Within r2SCAN, a Fe-for-Sc substitution in scandium trialuminide in Pm-3m (remark: not checked against measurements) is found to have an E_sol(Fe), μ_Fe = E_bulk(Fe), μ_Sc = E_bulk(Sc) of 2.49 eV.

an extra Ru atom in amorphous Si2N2O (charge +2, Fermi level at mid-gap, mean over cells' lowest sites) was studied in HSE06 on r²SCAN geometries (remark: not checked against measurements; a learned potential made the glass; the guest binds to a flaw of the glass in some cells), where its solution energy relative to an isolated Ru atom equals -0.88 eV.

Within optB86b-vdW on r²SCAN geometries, Hf on Ti's site in TiSi2 in Fddd (remark: not checked against measurements) is found to have an E_sol(Hf), μ_Hf = E_bulk(Hf), μ_Ti = E_bulk(Ti) of 0.35 eV.

Within r2SCAN, an Ru atom added to borophosphosilicate glass (3 B : 2 P : 14 Si) (net charge +3, Fermi energy at midgap, cell average over ground-state sites) (remark: not checked against measurements; the glass is a bond-switching model) is found to have an insertion energy relative to bulk Ru of 9.10 eV and a solution energy relative to an isolated Ru atom of 2.83 eV.